zinc-blende GaAs (F-43m), Be on Ga's site next to O on As's site, charge 0, C3v symmetry, local vibrational mode: the highest of 3, 2-fold degenerate / DFT-r2SCAN / fractional contribution of the defect's beryllium atom to the kinetic energy of the mode: 0.93 / highest single-atom kinetic energy fraction of the mode among 3 As neighbors at 2.21 Å from the defect Be atom: 0.02 / fraction of the mode's kinetic energy on an As atom 2.21 Å from the defect's Be (2nd largest fraction among 3 such atoms): 0.02 / KE(As)/KE(mode) for As at 2.21 Å from defect Be (3rd highest ratio of 3 such atoms): 0.02
wurtzite gallium mononitride, interstitial Be atom, charge +2, C3v symmetry, local vibrational mode: the 3rd highest of 3, 2-fold degenerate, in a phonon gap / DFT-r2SCAN / mode KE fraction on one Ga (2.27 Å from defect Be): 0.03
zinc-blende aluminium arsenide, substitutional O impurity at the As site, charge +1, C3v symmetry, local vibrational mode: the 2nd highest of 5 / DFT-r2SCAN (remark: the structure may be metastable in r2SCAN; may lie within the host's longitudinal optical band) / highest single-atom kinetic energy fraction of the mode among 3 Al neighbors at 1.94 Å from the defect O atom: 0.20 / fraction of the mode's kinetic energy on an Al atom 1.94 Å from the defect's O (2nd largest fraction among 3 such atoms): 0.20 / fractional contribution of the defect's oxygen atom to the kinetic energy of the mode: 0.19 / KE(Al)/KE(mode) for Al at 1.94 Å from defect O (3rd highest ratio of 3 such atoms): 0.19
cubic yttrium sesquioxide, pair made of a substitutional Hf impurity at the Y site and an interstitial H atom, charge -1, C1 symmetry, local vibrational mode: the highest of 3 / DFT-r2SCAN / fractional contribution of the defect's hydrogen atom to the kinetic energy of the mode: 0.98 / angle of the mode eigenvector to a ⟨110⟩ axis at the defect's hydrogen atom: 8 degrees
hexagonal La2O3 (P-3m1), Al on La's site next to a vacancy of O, charge +2, at a 6-fold site of O, 4-fold site of O and a 4-fold site of O, C1 symmetry, local vibrational mode: the 4th highest of 4 / DFT-r2SCAN / squared amplitude of the normalised mass-weighted eigenvector on one O atom at a distance of 1.82 Å from the defect Al: 0.37 / fractional contribution of the defect's aluminum atom to the kinetic energy of the mode: 0.26 / KE(O)/KE(mode) for O at 1.81 Å from defect Al (higher ratio of 2 such atoms): 0.08 / fractional contribution to the mode's kinetic energy from the smaller contributor of 2 oxygen atoms 1.81 Å from the defect's aluminum: 0.08 / squared amplitude of the normalised mass-weighted eigenvector on one O atom at a distance of 1.80 Å from the defect Al: 0.04 / inclination to the c axis of the motion of the aluminum atom in the defect: 37 degrees
c-diindium trioxide, pair made of a substitutional N impurity at the O site and a substitutional Zn impurity at the In site, charge +4, C1 symmetry, local vibrational mode: the 2nd highest of 4 found about its light atoms, mainly a stretch of O-N / DFT-r2SCAN (remark: the defect has a further local mode, which wasn't calculated) / fractional contribution of the defect's nitrogen atom to the kinetic energy of the mode: 0.63 / KE(O)/KE(mode) for O at 1.25 Å from defect N (higher ratio of 2 such atoms): 0.30 / fractional contribution to the mode's kinetic energy from the smaller contributor of 2 oxygen atoms 1.25 Å from the defect's nitrogen: 0.06 / angle of the mode eigenvector to a ⟨110⟩ axis at the defect's nitrogen atom: 17 degrees
2H-moly disulfide (P6_3/mmc), pair made of a substitutional C impurity at the S site and a substitutional Re impurity at the Mo site, 2H polytype, at the measured lattice, charge +1, Cs symmetry, local vibrational mode: the 2nd highest of 3, mainly a stretch of Re-C / DFT-r2SCAN / fractional contribution of the defect's carbon atom to the kinetic energy of the mode: 0.94 / mode KE fraction on one Re (2.00 Å from defect C): 0.02 / inclination to the c axis of the motion of the carbon atom in the defect: 70 degrees
diamond-cubic Ge (Fd-3m), Al on Ge's site next to interstitial H, at the measured lattice, charge 0, Cs symmetry, local vibrational mode: the 4th highest of 5, mainly a stretch of Ge-Al / DFT-r2SCAN (remark: the cell may be too small) / fractional contribution of the defect's aluminum atom to the kinetic energy of the mode: 0.76 / mode KE fraction on one Ge (2.42 Å from defect Al): 0.14 / greater of the fractional contributions to the mode kinetic energy from the 2 Ge neighbours 2.41 Å away from the Al of the defect: 0.04 / lesser of the fractional contributions to the mode kinetic energy from the 2 Ge neighbours 2.41 Å away from the Al of the defect: 0.04 / angle of the mode eigenvector to a ⟨111⟩ axis at the defect's aluminum atom: 21 degrees
cubic indium monophosphide (F-43m), pair made of a substitutional Be impurity at the In site and a substitutional O impurity at the P site, charge 0, C3v symmetry, local vibrational mode: the highest of 8, 2-fold degenerate / DFT-r2SCAN / fractional contribution of the defect's beryllium atom to the kinetic energy of the mode: 0.83 / largest single-atom fractional contribution to the mode kinetic energy among the 3 P neighbors 2.17 Å away from the Be of the defect: 0.06 / mode KE fraction on one P at 2.17 Å from defect Be (2nd highest of 3 values): 0.06 / mode KE fraction on one P at 2.17 Å from defect Be (3rd highest of 3 values): 0.06